Calculated properties

Q: What does r2SCAN meta-GGA give for interstitial H in ZrSn2 [Fddd]?
A: The binding energy of a single interstitial H atom is -0.34 eV, the relaxation volume Ω_rel of an interstitial hydrogen atom is 3.9 Å3 and the change in total magnetization of the cell upon insertion of one H atom is 0.00 μ_B.

Q: What does HSE06+D3 give for tetragonal Cd2GeS4 [I-42m]?
A: The theoretical energy gap is 3.21 eV.

Q: What does r2SCAN+rVV10 give for rhombohedral Rb3Cu3As2 [R-3m]?
A: The mean atomic volume is 26.3 Å3/atom.

Q: What does r2SCAN meta-GGA give for ThOsSi [Pnma]?
A: The mass density is 12.99 g/cm³, the E_hull (compound itself excluded from the hull) is 22 meV per atom, the atomisation energy per atom is 6.93 eV atom⁻¹ and the N(E_F) is 0.15 per eV per atom.